* Sr3Cu2In3 (Cmcm): DFT-r2SCAN mean atomic volume 28 A^3/atom
* Ag15CuAl16Se8S24 (P1): r2SCANh mean atomic volume 22 A^3/atom
* Al10Ge2O19 (Pm): DFT-r2SCAN mean atomic volume 11 A^3/atom
* CoNi3Ge4 (Pm): DFT-PBEsol mean atomic volume 13 A^3/atom